DFT results

crystal & symmetry & system & lab value & method & remark & result \\
\hline
MgCdScN & P21/m & Pm order with 56% unlike pairs & - & DFT-LDA & - & calculated band-gap energy 0.00 eV \\
CMn2 & No. 164 & - & - & DFT (PBEsol) & - & cell volume per atom 9.5 Å³ per atom \\
Ta6WMo5 intermetallic & No. 71 & - & - & DFT (PBEsol) & - & cell volume per atom 16.3 Å³ per atom \\
Ba3Au2Zn2P4 (barium gold zinc phosphide) & No. 164 & -3% (0001) biaxial strain, out-of-plane dimension fixed & - & DFT (PBEsol) & doubtful & strain energy 23.92 meV atom⁻¹ \\
Mo12IrRh3 intermetallic & No. 202 & - & - & DFT (r2SCAN) & - & cell volume per atom 15.3 Å³ per atom \\
scandium(III) selenide & No. 70 & under uniaxial strain of +3% in the [001] direction, other dimensions fixed & unstrained Sc2Se3 (Fddd): band gap 2.13 eV & hybrid DFT (HSE06) & - & calculated Eg^dir 1.526 eV \\
AgGaCl3Br & No. 1 & - & - & DFT (PBEsol) & doubtful & harmonic mean of the directional hole effective masses 2.970 m_e \\
LuZnPO & R-3m & -2.4% uniaxial strain along [0001] & - & hybrid DFT (HSE06) & - & cell length a 3.864 angstrom; lattice parameter c 29.30 angstrom; volumetric mass density 7.558 g cm⁻³; mean nearest-neighbour distance 2.267 angstrom; d_min(O–first shell) 2.177 angstrom; largest O–ligand distance in the first coordination shell 2.292 angstrom \\
Heusler Co2MnGa & No. 225 & -1.6% axial strain in the [110] direction & - & MACE-MPA-0 (machine-learned potential) & - & cell volume per atom 11.8 Å³ per atom \\
NbZrN2 & C2/m & - & - & AM05 & doubtful: it includes the strain energy of another functional's geometry & ΔHf -1.47 eV/atom \\
BaOsPtO6 (barium osmium platinum oxide) & No. 163 & - & - & hybrid DFT (HSE06) & - & net spin moment 0.22 μB/atom \\
Ca2TeCl2 & No. 164 & - & - & r2SCAN+rVV10 & - & effective mass of electrons 0.54 m_e \\